According to PBEsol, the [001]-oriented step edge on the (110) face of ruthenium aluminide in Pm-3m (unreconstructed, one layer high, from the vicinal (320) surface with terraces 10.5 Å wide, lowest-energy edge termination in PBEsol at midway chemical potentials, whose least coordinated atom is Al with 8 neighbours, with 0.5 more Al atoms per period than the crystal and its terraces would have, for the Al atom with 10 neighbours within 3.09 Å) has a displacement u⊥ from the bulk lattice site (normal to the vicinal plane, positive outwards) of -0.04 angstrom and an average relative bond-length change Δd/d_bulk of -0.6 %.